First-principles data

Formula	System	Functional	Remark	Result
polar orthorhombic (Pca21) ZrO₂ with La on 3.12% of the cation sites and V on 3.12% of the cation sites	stress-free, one quasi-random Zr30LaVO64 cell	HSE06	not checked against measurements	theoretical band-gap energy (counting any defect levels) 3.53 eV
initially bare amorphous InGaZnO4, then modified (added HBr: 6.0 per nm²)	recoil ejection of Br from the surface, kick along the outward normal to the Br atom, which has 1 Br-Zn bond to the surface and is outermost, 1.16 nm² cell at 0 K	r2SCAN molecular dynamics	not checked against measurements; a learned potential made the glass	estimated asymptotic outward kinetic energy of Br for an initial recoil energy of 4.982 eV 0.13 eV; estimated asymptotic outward kinetic energy of Br for an initial recoil energy of 5.901 eV 1.28 eV
interstitially incorporated N close to where the SiO₂ film meets the Si(001) substrate in model 2	1.3 Å into the Si from interface 1, bonded to 3 Si at charge +1, bonded to 3 Si at charge -1	HISS	one site in one model; includes a wider rearrangement of the stack; the defect moves or rebonds away from this site; the same calculation in HSE06 missed its lab check	+1/-1 CTL with respect to the VBM of Si 1.05 eV
interstitial H near the interface of amorphous HfO2 on monolayer MoS2	0.4 Å into the monolayer MoS2 from interface 2, bonded to 1 O at charge +1, bonded to 1 S at charge -1	r2SCAN+rVV10	one site in one model; a metastable level in HSE06; the same calculation in HSE06 missed its lab check	Et − EV (0/-1, ML MoS₂) 1.45 eV